r²SCAN shifted to the HSE06 gap run on Dy3NS3 (Pnma) finished: refractive index at long wavelengths = 2.51, electronic permittivity = 6.30, refractive index at 589 nm = 2.67, birefringence at long wavelengths = 0.016, birefringence at 589 nm = 0.019, onset of direct absorption at 1 per μm = 2.79 eV
r²SCAN+rVV10 shifted to the HSE06 gap run on Sr2P7I (No. 198) finished: refractive index at long wavelengths = 2.72, electronic permittivity = 7.42, refractive index at 589 nm = 2.98, Abbe number = 7.4, onset of direct absorption at 1 per μm = 2.85 eV, calculated onset above band gap = 0.06 eV
r²SCAN shifted to the HSE06 gap with spin–orbit coupling run on PbK2CsCl5 (No. 71) finished: refractive index at long wavelengths = 1.73, electronic permittivity = 3.01, refractive index at 589 nm = 1.80, birefringence at long wavelengths = 0.092, birefringence at 589 nm = 0.143, Abbe number = 13
r²SCAN+U shifted to the HSE06 gap run on CaFeTiP3O12 (No. 161) finished: refractive index at long wavelengths = 1.77, electronic permittivity = 3.14, refractive index at 589 nm = 1.81, birefringence at long wavelengths = 0.019, birefringence at 589 nm = 0.016, Abbe number = 24
r²SCAN+rVV10 shifted to the HSE06 gap run on C15H10ClFO (No. 2) finished: refractive index at long wavelengths = 1.91, electronic permittivity = 3.66, refractive index at 589 nm = 2.04, birefringence at long wavelengths = 0.674, birefringence at 589 nm = 0.897, onset of direct absorption at 1 per μm = 3.07 eV
r²SCAN+rVV10 shifted to the HSE06 gap run on Rb2La2TiS6 (C2/m) finished: refractive index at long wavelengths = 2.29, electronic permittivity = 5.24, refractive index at 589 nm = 2.53, birefringence at long wavelengths = 0.210, birefringence at 589 nm = 0.344, onset of direct absorption at 1 per μm = 2.71 eV
r²SCAN shifted to the HSE06 gap run on Ca2NaAtO6 (No. 14) finished: refractive index at long wavelengths = 1.90, electronic permittivity = 3.62, refractive index at 589 nm = 1.96, birefringence at long wavelengths = 0.029, birefringence at 589 nm = 0.036, Abbe number = 19
r²SCAN shifted to the HSE06 gap run on Ag2NaAsO4 (No. 121) finished: refractive index at long wavelengths = 1.86, electronic permittivity = 3.47, refractive index at 589 nm = 1.96, birefringence at long wavelengths = 0.040, birefringence at 589 nm = 0.016, onset of direct absorption at 1 per μm = 2.30 eV
r²SCAN+rVV10 shifted to the HSE06 gap run on Na3PmTb2Se6 (C2/m) finished: refractive index at long wavelengths = 2.38, electronic permittivity = 5.68, refractive index at 589 nm = 2.55, birefringence at long wavelengths = 0.137, birefringence at 589 nm = 0.186, Abbe number = 10
r²SCAN+rVV10 shifted to the HSE06 gap run on K2Y2TiS6 (C2/m) finished: refractive index at long wavelengths = 2.34, electronic permittivity = 5.46, refractive index at 589 nm = 2.60, birefringence at long wavelengths = 0.229, birefringence at 589 nm = 0.395, onset of direct absorption at 1 per μm = 2.52 eV
r²SCAN shifted to the HSE06 gap run on W2GdTlO8 (No. 164) finished: refractive index at long wavelengths = 1.83, electronic permittivity = 3.36, refractive index at 589 nm = 1.87, birefringence at long wavelengths = 0.045, birefringence at 589 nm = 0.045, Abbe number = 34
r²SCAN+rVV10 shifted to the HSE06 gap run on C7H6AgF3N4O3S (No. 4) finished: refractive index at long wavelengths = 1.71, electronic permittivity = 2.91, refractive index at 589 nm = 1.74, birefringence at long wavelengths = 0.273, birefringence at 589 nm = 0.301, Abbe number = 32
r²SCAN shifted to the HSE06 gap run on CaSrBa2O4 (No. 10) finished: refractive index at long wavelengths = 1.89, electronic permittivity = 3.59, refractive index at 589 nm = 1.93, birefringence at long wavelengths = 0.002, birefringence at 589 nm = 0.004, Abbe number = 30
r²SCAN+rVV10 shifted to the HSE06 gap run on C5H8N4O3 (No. 4) finished: refractive index at long wavelengths = 1.76, electronic permittivity = 3.09, refractive index at 589 nm = 1.81, birefringence at long wavelengths = 0.453, birefringence at 589 nm = 0.523, Abbe number = 18
r²SCAN shifted to the HSE06 gap run on Li2CaZnF6 (R3) finished: refractive index at long wavelengths = 1.44, electronic permittivity = 2.07, refractive index at 589 nm = 1.45, birefringence at long wavelengths = 0.010, birefringence at 589 nm = 0.010, Abbe number = 100
r²SCAN+rVV10 shifted to the HSE06 gap run on PbCaNa2Br6 (No. 146) finished: refractive index at long wavelengths = 1.88, electronic permittivity = 3.52, refractive index at 589 nm = 1.93, birefringence at long wavelengths = 0.013, birefringence at 589 nm = 0.014, Abbe number = 22